First-principles data

Task: estimate the r2SCAN meta-GGA result for Si substituting for Ni at the coincidence interface of NiAl(110) with bcc Ta(110) (most stable site, one solute atom per 0.70 nm², matched at 2:3 surface cells, rotated by 0°, Ta strained by 0.1% and 0.1%) (remark: an idealized interface, with no sites tried inside the Ta; a lower, rearranged form isn't counted).
Answer: distance from the Si solute to the nearest Ni atom 2.24 Å, distance from the Si solute to the nearest Al atom 2.39 Å, distance from the Si solute to the nearest Ta atom 2.45 Å, Bader charge on the Si solute atom -1.68 e and volume of the Voronoi polyhedron around the Si solute 14.2 Å³

Q: What does r2SCAN meta-GGA give for Ni-site Si at the [1-10] symmetric tilt Σ3 (112) grain boundary in CsCl-type NiAl (most stable site, one solute atom per 0.80 nm²)?
A: The distance from the Si solute to the nearest Ni atom is 2.24 Å, the distance from the Si solute to the nearest Al atom is 2.49 Å and the volume of the Voronoi polyhedron around the Si solute is 12.6 Å³.